{"compound": "tetragonal AgRhCa₂N", "space_group": "P4/mmm, #123", "system": "neutral Ag-site vacancy (VAg), 30-atom supercell", "method": "PBEsol+DMFT", "largest lasting moment of a d shell in the paramagnet [μB]": 0.070, "largest instantaneous moment of a d shell [μB]": 1.161}
{"compound": "tetragonal NiPt₃Fe₄(110)", "space_group": "P4/mmm, #123", "system": "9.4 Å slab", "method": "HSEsol", "remark": "doubtful: it includes the strain energy of another functional's geometry", "surface energy [J/m²]": 2.33}
{"compound": "orthorhombic AgPd₄(001)", "space_group": "Immm, #71", "system": "13.8 Å slab", "method": "HISS", "density of states within about 0.2 eV of the Fermi level [states/eV per atom]": 0.790}
{"compound": "orthorhombic PdTa₂", "space_group": "Fmmm, #69", "method": "r2SCAN+SOC", "remark": "doubtful: it includes the strain energy of another functional's geometry", "formation energy [eV per atom]": -0.23}